DFT results

[MACE-MPA-0 (machine-learned potential)] BiS₂Y₂ (I4/mmm) (remark: without LO-TO splitting): top optical phonon = 305 cm⁻¹
[MACE-MPA-0 (machine-learned potential)] CoMn₃Si₂V₂ (R3m) (remark: without LO-TO splitting): top optical phonon = 349 cm⁻¹
[PET-OMat-S (machine-learned potential)] CoNi₂Si₅Ta (Imm2) (remark: without LO-TO splitting): top optical phonon = 383 cm⁻¹
[DFT (LDA)] CdNiPt₄ (P4/mmm) (remark: without LO-TO splitting): top optical phonon = 254 cm⁻¹